{"compound": "Cu", "space_group": "Fm-3m, no. 225", "system": "pair of substitutional chlorine (replacing copper) and interstitial nitrogen atoms, 108-site cell, 3.25 Å separation, no common host neighbours, N with 6 Cu neighbours", "method": "DFT-r2SCAN", "shortest N-Cu distance [Å]": 1.90}